Gd-substituted wurtzite GaN (16.7% cation-site substitution), (0001) film, -2% biaxial strain, one Ga40Gd8N48 SQS, single-domain / DFT-LDA (remark: not checked against measurements) / elastic constant C11: 305 GPa / elastic constant C12: 155 GPa / elastic constant C13: 126 GPa / elastic constant C33: 324 GPa / elastic constant C44: 65 GPa
wurtzite GaN with Sc on 41.7% of the cation sites, stress-free, one quasi-random Ga28Sc20N48 cell, single domain / DFT-LDA (remark: not checked against measurements) / elastic constant C11: 278 GPa / elastic constant C12: 149 GPa / elastic constant C13: 135 GPa / elastic constant C33: 196 GPa / elastic constant C44: 74 GPa